Simulation summary

In2PSb (space group P3m1, no. 156), (11-20) face, slab thickness = 6.7 Å / PET-MAD-S 1.6 (machine-learned potential) / surface formation energy 0.47 J/m2
Ti3CN2 (space group Immm, no. 71), (001) face, slab thickness = 9.0 Å / DFT (PBEsol) / surface formation energy 2.97 J/m2
gallium(III) antimonide (space group I-4m2, no. 119), (100) face, slab thickness = 8.3 Å / RPBE+D3 (remark: doubtful: it includes the strain energy of another functional's geometry) / surface formation energy 0.62 J/m2
MgCdZnO3 (space group P3m1, no. 156), (11-20) face, slab thickness = 6.3 Å / SevenNet-0 (machine-learned potential) / surface formation energy 1.15 J/m2
niobium hemicarbide (space group P-3m1, no. 164), (10-10) face, slab thickness = 8.1 Å / DFT (PBEsol) (remark: doubtful: it includes the strain energy of another functional's geometry) / surface formation energy 3.35 J/m2
Li2F (space group P-3m1, no. 164), (11-20) face, slab thickness = 5.8 Å / DFT (r2SCAN) (remark: doubtful: it includes the strain energy of another functional's geometry) / surface formation energy 0.48 J/m2
CeRuPO (space group P4/nmm), (100) surface, 7.9 Å film / DFT (PBEsol) / surface formation energy 1.76 J/m2
AlB3N3P (space group Cm, no. 8), (010) face, slab thickness = 7.0 Å / vdW-DF-C09 (remark: doubtful: it includes the strain energy of another functional's geometry) / surface formation energy 1.52 J/m2
wurtzite GaP (space group P63mc), (10-10) surface, 16.6 Å film / PBE+D3 (remark: doubtful: it includes the strain energy of another functional's geometry) / surface formation energy 0.86 J/m2 [experiment: GaP (zinc-blende, F-43m): surface energy 1.9 J/m² ((110) face)]
elemental iron (space group Fm-3m, no. 225), (001) face, slab thickness = 3.6 Å / PET-OMat-S (machine-learned potential) / surface formation energy 2.37 J/m2 [experiment: Fe (phase not stated): mean surface energy 1.95 J/m² (crystal-vapour)]
HfZrN2 (space group I41/amd, no. 141), (001) face, slab thickness = 4.6 Å / PET-OMat-S (machine-learned potential) / surface formation energy 1.24 J/m2
CSi3 (space group R3m, no. 160), (11-20) face, slab thickness = 8.2 Å / DFT (LDA) (remark: doubtful: it includes the strain energy of another functional's geometry) / surface formation energy 1.15 J/m2